First-principles data

- montroydite (HgO) (space group Pnma), +0.75% shear strain between [001] and [100]: PBEsol+D3(BJ) hole mass (harmonic mean over directions) 1.238 m_e
- MoN$_{2}$W (space group P$\bar{3}$m1): revPBE density of states within about 0.2 eV of the Fermi level 0.434 states/eV per atom, mean Fermi velocity 7.409 10⁵ m/s
- PtS$_{3}$Se$_{3}$Zr$_{2}$, freestanding sheet: PBE0@PBE theoretical smallest direct gap 2.351 eV
- AlInNSb (space group P3m1): GGA-PBEsol density of states within about 0.2 eV of the Fermi level 0.240 states/eV per atom